formula  symmetry  case  functional  D(E) averaged from about 0.4 eV below to about 0.4 eV above E_F [states/eV per atom]
La2Pd3AuAs4  C222  -  r²SCAN  0.354
Bi₂Ni₃Se₂  #199  -  optB88-vdW  0.351
Al₆Cu₃Ni₂Pt  #99  neutral Ni-on-Cu antisite defect (next to 8 Al, 5 Cu and 1 Ni), calculated in a cell of 48 atoms  HISS  0.185
Cr₃Ta₁₃  #38  -  vdW-DF2  1.192